Task: estimate the r²SCAN+rVV10 result for MoO2Cl2 adsorbed on a full inhibitor layer of butanethiol (bound by BuSH + OH* → C4H9S* + H2O; 5.7 per nm²) on wurtzite-type CoO(0001) surface with a bridging OH coverage of 5.7 nm⁻² (model of the native oxide of Co) (1.40 nm² cell) (remark: not checked against measurements).
Answer: molecular ΔE_ads (negative for binding) -0.35 eV

Task: estimate the transition-state theory on r²SCAN+rVV10 result for the reaction RuO4 → RuO3* + O* at a full inhibitor layer of butyltrihydroxysilane (bound by Si(nBu)(OH)3 → SiC4H11O3* + ½ H2; 5.4 per nm²) on bare copper(111) (1.48 nm² cell, gas at 10 Pa) (remark: not checked against measurements; a higher saddle may lie on the way; from a constrained structure, not a true saddle; the inhibitors move aside, over an unknown barrier; the product can fall back, so it assumes a further step that takes 1 s; the reference layer relaxed to a lower form; with estimated vibrations).
Answer: lg(r_net / s⁻¹) per site, competing pathways excluded, T = 150 °C -28.3, lg(r_net / s⁻¹) per site, competing pathways excluded, T = 250 °C -25.2 and lg(r_net / s⁻¹) per site, competing pathways excluded, T = 350 °C -23.1

Q: What does rev-vdW-DF2//r²SCAN+rVV10 give for the reaction [C2H5O]* + HfCl4 → Cl* + [C2H5O]HfCl3 at a full inhibitor layer of ethanol (bound by EtOH → C2H5O* + ½ H2; 7.8 per nm²), less one molecule per cell, on bare cubic TaN(100), distorted (1.54 nm² cell) (remark: not checked against measurements; in the adsorbed product the ligand only bridges to the surface; its electronic state is in doubt; the ideal slab's distortion is peculiar to this cell)?
A: The ΔE, separated reactants → adsorbed products is 1.66 eV.

Task: estimate the transition-state theory on rev-vdW-DF2//r²SCAN+rVV10 result for the reaction Mn(EtCp)2 → C14H17Mn* + H* (by C-H scission; Mn(EtCp)2 = bis(ethylcyclopentadienyl)manganese) on bare ruthenium(0001) (1.01 nm² cell, gas at 10 Pa) (remark: this method missed its lab check on sticking probabilities; crowded by its periodic images; other bonds change too).
Answer: log10(k_rev/s⁻¹) at 250 °C 4.4

Q: What does rev-vdW-DF2//r²SCAN+rVV10 give for the reaction Ru(EtCp)2 → Ru(EtCp)* + EtCp* (Ru(EtCp)2 = bis(ethylcyclopentadienyl)ruthenium) at a full inhibitor layer of butanethiol (bound by BuSH → C4H9S* + ½ H2; 7.0 per nm²), less one molecule per cell, on bare rhodium(111) (0.99 nm² cell) (remark: not checked against measurements; a surface atom is drawn up, over an unknown barrier; from a constrained structure, not a true saddle; its electronic state is in doubt; r2SCAN+rVV10's magnetism here may be an artefact; the reference layer relaxed to a lower form)?
A: The apparent barrier (transition state vs. separated reactants) is 5.08 eV, the activation energy from the adsorbed state is 5.71 eV and the ΔE_TS = E_TS(with inhibitor) − E_TS(without inhibitor), best site on each surface is 7.17 eV.

Q: What does transition-state theory on r²SCAN+rVV10 give for bis(acetylacetonato)dioxomolybdenum adsorbed on bare platinum(111) (1.67 nm² cell)?
A: The Arrhenius activation energy for molecular desorption (250 °C) is 2.66 eV, the base-10 logarithm of the Arrhenius A factor for non-dissociative desorption in s⁻¹ at 250 °C is 23.8, the log10 k_des (k_des in s⁻¹) for desorption of the intact molecule at 150 °C is -7.9, the log10 k_des (k_des in s⁻¹) for desorption of the intact molecule at 250 °C is -1.8, the log10 k_des (k_des in s⁻¹) for desorption of the intact molecule at 350 °C is 2.3 and the log10 k_des (k_des in s⁻¹) for desorption of the intact molecule at 450 °C is 5.2.

Task: estimate the transition-state theory on rev-vdW-DF2//r²SCAN+rVV10 result for the reaction [C4H9S]* + Ta(NMe2)5 → NMe2* + [C4H9S]Ta(NMe2)4 (Ta(NMe2)5 = pentakis(dimethylamido)tantalum) at a full inhibitor layer of butanethiol (bound by BuSH → C4H9S* + ½ H2; 6.1 per nm²), less one molecule per cell, on bare tungsten(110) (1.48 nm² cell, gas at 10 Pa) (remark: not checked against measurements; an inhibitor lifts off the surface, over an unknown barrier; from a constrained structure, not a true saddle; the final products' energy is unknown; the reference layer relaxed to a lower form; with estimated vibrations).
Answer: lg(r_net / s⁻¹) per site, competing pathways excluded, T = 150 °C -102.4, lg(r_net / s⁻¹) per site, competing pathways excluded, T = 250 °C -84.1 and lg(r_net / s⁻¹) per site, competing pathways excluded, T = 350 °C -71.5

Task: estimate the r²SCAN+rVV10 result for the reaction O-H* + AlH3(NMe3) → O-AlH2(NMe3)* + H2 (AlH3(NMe3) = trihydrido(trimethylamine)aluminium) at a full inhibitor layer of (dimethylamino)trimethylsilane (bound by SiMe3(NMe2) + H* → SiC3H9* + C2H7N; 2.8 per nm²), less one molecule per cell, on non-crystalline SiO2 with 4.1 surface OH groups per square nanometer (1.45 nm² cell) (remark: not checked against measurements; one patch of a glass that a learned potential made; the slab has a lower form).
Answer: apparent barrier (transition state vs. separated reactants) 0.13 eV, activation energy from the adsorbed state 0.76 eV, ΔE_TS = E_TS(with inhibitor) − E_TS(without inhibitor), best site on each surface 0.88 eV, ΔE, separated reactants → adsorbed products -1.60 eV and reaction energy to the fully separated products, referenced to the separated reactants -1.78 eV

Q: What does transition-state theory on HSE06-D3(BJ)//r²SCAN+rVV10 give for the reaction Ru(tmm)(CO)3 → Ru(tmm)(CO)2* + CO (Ru(tmm)(CO)3 = tricarbonyl(trimethylenemethane)ruthenium) on H–Si(110) (every top-layer Si singly H-terminated) (1.25 nm² cell, gas at 10 Pa) (remark: not checked against measurements)?
A: The log10(k_des/s⁻¹) of the gaseous product at 250 °C is 12.7.

Task: estimate the transition-state theory on r²SCAN+rVV10 result for the reaction HfCl4 → HfCl3* + Cl* at a full inhibitor layer of trimethoxy(propyl)silane (bound by Si(nPr)(OMe)3 → SiC6H15O3* + ½ H2; 1.4 per nm²) on bare cobalt(0001) (1.47 nm² cell, gas at 10 Pa) (remark: not checked against measurements; a higher saddle may lie on the way; no saddle was found; the products lie above the transition state; with estimated vibrations).
Answer: log10 of the gross forward rate per site in s⁻¹ at 250 °C, not corrected for the reverse reaction 4.1

Q: What does r²SCAN+rVV10 give for MoCl5 adsorbed on a full inhibitor layer of (dimethylamino)trimethylsilane (bound by SiMe3(NMe2) + F* → C2H6N* + SiC3H9F; 2.5 per nm²) on F-terminated amorphous HfO2 (6.7 F nm⁻²) (1.19 nm² cell) (remark: not checked against measurements; one patch of a glass that a learned potential made; the slab has a lower form)?
A: The molecular ΔE_ads (negative for binding) is -0.96 eV.

Q: What does r²SCAN+rVV10 give for bis(ethylcyclopentadienyl)ruthenium adsorbed on a full inhibitor layer of 1,3-diisopropylimidazol-2-ylidene (bound by IiPr → C9H15N2* + ½ H2; 1.7 per nm²), less one molecule per cell, on pristine (100) surface of TiN (1.78 nm² cell) (remark: its electronic state is in doubt)?
A: The shortest adsorbate–surface H–Ti distance (H of the adsorbate, Ti of the surface) is 2.45 Å, the elevation of the precursor's Ru above the highest non-hydrogen atom of the undisturbed layer is 0.4 Å and the Bader net charge of the adsorbate is -0.05 e.

Task: estimate the rev-vdW-DF2//r²SCAN+rVV10 result for the reaction O-H* + Ru(cymene)(chd) → O-Ru(chd)(cymene·H)* (Ru(cymene)(chd) = (1,3-cyclohexadiene)(p-cymene)ruthenium) on hydroxylated m-ZrO2(-111), bridging OH coverage 4.5 nm⁻² (1.33 nm² cell) (remark: not checked against measurements).
Answer: ΔE, separated reactants → adsorbed products 0.34 eV

Q: What does HSE06-D3(BJ)//r²SCAN+rVV10 give for MoO2Cl2 adsorbed on a full inhibitor layer of aniline (bound by aniline + OH* → C6H6N* + H2O; 4.9 per nm²), less one molecule per cell, on hydroxylated wz-ZnO(0001) slab with a bridging OH surface density of 5.6 nm⁻² (1.44 nm² cell) (remark: not checked against measurements; includes a rearrangement of the surface; the polar slab has an unscreened field)?
A: The molecular ΔE_ads (negative for binding) is -0.82 eV.

Task: estimate the transition-state theory on HSE06-D3(BJ)//r²SCAN+rVV10 result for the reaction Ru(EtCp)* + H2 → RuH* + EtCpH on amorphous WO3 with 4.1 OH per nm² (a model of tungsten's native oxide), carrying the product of O-H* + Ru(EtCp)(dmpd) → O-Ru(EtCp)* + Hdmpd (1.46 nm² cell, gas at 10 Pa) (remark: not checked against measurements; a structure isn't fully relaxed; one patch of a glass that a learned potential made; the precursor's own reaction is doubtful; with estimated vibrations).
Answer: E_A (Arrhenius) for volatile product desorption at 250 °C 3.30 eV and log10(k_des/s⁻¹) of the gaseous product at 250 °C -12.8

Task: estimate the r²SCAN+rVV10 result for the reaction MoH2(C5H5)* + H2 → MoH3* + CpH on amorphous Si3N4 with 4.3 NH2 and 4.3 NH per nm², carrying the product of N-H* + MoCp2H2 → N-MoH2(C5H5)* + CpH (1.16 nm² cell) (remark: not checked against measurements; a lower path may exist; includes a rearrangement of the surface; its edge-sharing tetrahedra may be unusually reactive; one patch of a glass that a learned potential made; the slab has a lower form).
Answer: activation energy from the adsorbed state 0.61 eV

Q: What does transition-state theory on optB88-vdW//r²SCAN+rVV10 give for the reaction Ru(dmbd)(CO)3 → Ru(dmbd)(CO)2* + CO (Ru(dmbd)(CO)3 = tricarbonyl(2,3-dimethylbutadiene)ruthenium) on non-crystalline InGaZnO4 with 6.9 surface OH groups per square nanometer (1.16 nm² cell, gas at 10 Pa) (remark: not checked against measurements; one patch of a glass that a learned potential made; the slab has a lower form)?
A: The E_A (Arrhenius) for volatile product desorption at 250 °C is 0.27 eV and the log10(k_des/s⁻¹) of the gaseous product at 250 °C is 12.2.

Task: estimate the transition-state theory on optB88-vdW//r²SCAN+rVV10 result for the reaction Ru(EtCp)2 → C14H17Ru* + H* (by C-H scission, on the surface's metal atoms; Ru(EtCp)2 = bis(ethylcyclopentadienyl)ruthenium) at a full inhibitor layer of butanethiol (bound by BuSH → C4H9S* + ½ H2; 5.0 per nm²) on Mo(110) + (2×1)-O(3-fold hollow) at θ = 1/2 (1.82 nm² cell, gas at 10 Pa) (remark: not checked against measurements; a structure isn't fully relaxed; from a constrained structure, not a true saddle; the final products' energy is unknown; with estimated vibrations).
Answer: lg(r_net / s⁻¹) per site, competing pathways excluded, T = 150 °C -37.7, lg(r_net / s⁻¹) per site, competing pathways excluded, T = 250 °C -30.7 and lg(r_net / s⁻¹) per site, competing pathways excluded, T = 350 °C -25.9

Task: estimate the transition-state theory on r²SCAN+rVV10 result for the reaction O-H* + Ru(tmm)(CO)3 → O-Ru(CO)3(tmm·H)* (Ru(tmm)(CO)3 = tricarbonyl(trimethylenemethane)ruthenium) at a full inhibitor layer of (dimethylamino)trimethylsilane (bound by SiMe3(NMe2) + H* → SiC3H9* + C2H7N; 2.3 per nm²) on hydroxylated rutile SnO2(110) surface, terminal OH density 4.7 nm⁻² and bridging OH density 4.7 nm⁻² (1.29 nm² cell, gas at 10 Pa) (remark: not checked against measurements; from a constrained structure, not a true saddle; other bonds change too; sensitive to the slab's thickness; with estimated vibrations).
Answer: Arrhenius activation energy referenced to the adsorbed state at 250 °C 3.29 eV, base-10 logarithm of the Arrhenius A factor for reaction from the adsorbed precursor state in s⁻¹ at 250 °C 12.9, log10(k/s⁻¹) from the adsorbed state at 250 °C -18.8 and log10 of the reactive sticking probability at 250 °C -33.6

Task: estimate the optB88-vdW//r²SCAN+rVV10 result for the reaction aniline → NHPh* + H* (by N-H scission) on H-capped germanium (100)-(2×1) surface, one H on each atom of the dimers (1.28 nm² cell) (remark: r2SCAN+rVV10 missed its lab check on barriers).
Answer: activation energy from the adsorbed state 0.98 eV and apparent barrier (transition state vs. separated reactants) 0.49 eV

Q: What does r²SCAN+rVV10 give for the reaction O-[C5H10F3Si]* + MoCl5 → O-MoCl4* + [C5H10F3Si]Cl at a full inhibitor layer of (dimethylamino)dimethyl(3,3,3-trifluoropropyl)silane (bound by SiMe2(C2H4CF3)(NMe2) + H* → SiC5H10F3* + C2H7N; 1.8 per nm²) on amorphous Al2O3 with 7.2 OH per nm² (1.11 nm² cell) (remark: not checked against measurements; one patch of a glass that a learned potential made; other bonds change too; the slab has a lower form)?
A: The ΔE, separated reactants → adsorbed products is -1.05 eV and the reaction energy to the fully separated products, referenced to the separated reactants is -1.05 eV.

Q: What does rev-vdW-DF2//r²SCAN+rVV10 give for the reaction Mo(PhEt)(PhEt·H)* + H2 → MoH(PhEt)* + PhEt·H2 on amorphous TiO2 with 4.1 OH per nm², carrying the product of O-H* + Mo(PhEt)2 → O-Mo(PhEt)(PhEt·H)* (1.46 nm² cell) (remark: not checked against measurements; one patch of a glass that a learned potential made; other bonds change too; the precursor's own reaction is doubtful)?
A: The ΔE, separated reactants → adsorbed products is 0.58 eV, the reaction energy to the fully separated products, referenced to the separated reactants is 1.32 eV and the gaseous product desorption energy is 0.74 eV.

Task: estimate the rev-vdW-DF2//r²SCAN+rVV10 result for the reaction MoO2Cl2 → MoO2Cl* + Cl* at a full inhibitor layer of (dimethylamino)trimethylsilane (bound by SiMe3(NMe2) → SiC5H14N* + H*; 2.7 per nm²), less one molecule per cell, on bare Si-Co-Si-terminated CoSi2(111) surface (1.10 nm² cell) (remark: not checked against measurements; from a constrained structure, not a true saddle).
Answer: apparent barrier (transition state vs. separated reactants) -2.31 eV and ΔE_TS = E_TS(with inhibitor) − E_TS(without inhibitor), best site on each surface 0.24 eV

Q: What does transition-state theory on optB88-vdW//r²SCAN+rVV10 give for the reaction C4H9S* → C4H9* + S* at a full inhibitor layer of butanethiol (bound by BuSH → C4H9S* + ½ H2; 5.7 per nm²) on bare iridium(111) (1.59 nm² cell) (remark: r2SCAN+rVV10 missed its lab check on layers' densities and losses; with estimated vibrations)?
A: The forward Arrhenius activation energy at 250 °C is 0.67 eV, the log10[k₊ (s⁻¹)] for the forward reaction at 250 °C is 6.7 and the log10 of the gross forward rate per site in s⁻¹ at 250 °C, not corrected for the reverse reaction is 6.7.

Task: estimate the r²SCAN+rVV10 result for the reaction Ru(tmm)(CO)3 → Ru(tmm)(CO)2* + CO (Ru(tmm)(CO)3 = tricarbonyl(trimethylenemethane)ruthenium) at a full inhibitor layer of butanethiol (bound by BuSH + OH* → C4H9S* + H2O; 4.1 per nm²) on amorphous MoO3, OH coverage 4.1 nm⁻² (native MoOx model) (1.46 nm² cell) (remark: not checked against measurements; an unconfirmed saddle; one patch of a glass that a learned potential made).
Answer: apparent barrier (transition state vs. separated reactants) 2.01 eV, activation energy from the adsorbed state 2.76 eV and ΔE_TS = E_TS(with inhibitor) − E_TS(without inhibitor), best site on each surface 1.22 eV

Task: estimate the transition-state theory on rev-vdW-DF2//r²SCAN+rVV10 result for H2O adsorbed on a full inhibitor layer of aniline (bound by aniline + OH* → C6H6N* + H2O; 3.8 per nm²) on Ru(0001) surface covered by disordered RuO2 with 3.8 OH/nm² (Ru native-oxide model) (1.57 nm² cell, gas at 10 Pa) (remark: r2SCAN+rVV10 missed its lab check on layers' densities and losses; its electronic state is in doubt; one patch of a glass that a learned potential made).
Answer: lg θ_eq for molecular adsorption at 250 °C, with no reactions considered -3.4